{"formula": "Zr8CO3", "sg": "C2/m", "case": "interstitial F", "xc": "DFT-PBEsol", "F–host binding energy for a single guest atom [eV]": 3.76, "volume occupied by a single inserted F atom [Å³]": 7.6, "change in total magnetic moment of the cell on adding one F atom [Bohr magnetons]": 0.00}
{"formula": "PrMg5", "sg": "P6/mmm", "case": "fluorine interstitial (F_i)", "xc": "DFT-r2SCAN", "remark": "4f moments left out", "F–host binding energy for a single guest atom [eV]": 4.55, "volume occupied by a single inserted F atom [Å³]": 9.1, "change in total magnetic moment of the cell on adding one F atom [Bohr magnetons]": 0.00}